Computed values

Within DFT (PBEsol), the (001) surface of PdAu2Sn2 (space group C2/c) (13.1 Å film) is found to have a work function of 4.6 eV. The (110) surface of TiCo2Si (space group Fm-3m) (t_film = 8.0 Å) was studied in vdW-DF2 (remark: doubtful), where its work function equals 4.6 eV.